DFT results

At the r2SCAN+rVV10 level, the (100) surface of NbN (space group Fm-3m) shows an E_surf of 1.55 J/m^2. According to HSE, BaAs4O6Te (space group P6/mmm, No. 191) has a theoretical direct band gap of 2.23 eV. According to HSE, RhBiF8 (space group P-1, No. 2) has a theoretical VBM–CBM gap of 2.17 eV. According to r²SCAN, GaNi2Li (space group Fm-3m, No. 225) has a volumetric mass density of 7.23 g cm⁻³, a cohesive energy of the solid of 3.74 eV/atom and a DOS at EF of 0.34 per eV per atom. According to r²SCAN, Pt2Mo-type Ni2Mo(101) (space group Immm, No. 71) (no spin) has an E_surf of 2.47 J/m^2. According to the study of a defect (r2SCAN, against HSE06's band edges, with one trapped carrier's self-interaction removed), Li on Mg's site in Mg10Os4SiH24 (space group I4/m) has a defect formation energy E_f (EF at midgap, most favorable chemical potentials) of 0.48 eV. According to r2SCAN+rVV10, Mg3Ga2S6 (space group R3) has a volumetric mass density of 2.69 g cm⁻³, an E_hull (compound itself excluded from the hull) of 73 meV/atom and a cohesive energy of the solid of 3.96 eV/atom. At the r2SCAN level, MoS2 incorporating 10% WS2 and 10^20.5 niobium atoms per cm³, grown at 800 °C with anion share 1 under a hydrogen pressure of 10^−2 bar and subsequently heat-treated at 500 °C (remark: hydrogen from H2 or its compound with the anion, whichever gives it the lower chemical potential; an upper limit) shows a log₁₀ of the charge carried by compensating defects in e per cm³ of 12.